First-principles data

Compound  Case  Theory  Remark  Result
unsupported 8-cation-layer HfO2 (110) slab cleaved from the monoclinic P21/c phase  surface loading of 1 HF for every 38 Å² of each face  one-shot HSE06 on r2SCAN+rVV10 orbitals and geometries  this method missed its lab check; sensitive to the arrangement of H; the k-mesh can miss a band edge  ionization energy from the bulk VBM averaged over both surfaces 8.49 eV
unsupported 8-cation-layer (011) slab cleaved from ferroelectric o-Hf0.5Zr0.5O2 (Pca21)  c-axis polarization, plane-by-plane Hf/Zr alternation, 1 extra Cl⁻ on the + surface and as many extra H⁺ on the − surface per 37 Å² cell  r2SCAN+rVV10  not checked against measurements; sensitive to the arrangement of H; the k-mesh can miss a band edge  ionization energy (IE) of the surface toward which the polarization points 8.40 eV; ionisation potential at the negatively polarised face 5.75 eV; electron affinity of the positive polar surface 4.46 eV; electron affinity of the negative polar surface 1.81 eV; calculated electronic band gap (counting any surface states) 3.94 eV
unsupported (211) nanosheet comprising 5 cationic layers of antipolar Pbca-ZrO2  indices referred to a 10.1 × 5.3 × 5.1 Å cell, in-plane lattice parameters optimized, as-cut areas used, clean surfaces  r2SCAN+rVV10  the same calculation in HSE06 missed its lab check; the k-mesh can miss a band edge  ionization energy from the bulk VBM averaged over both surfaces 7.43 eV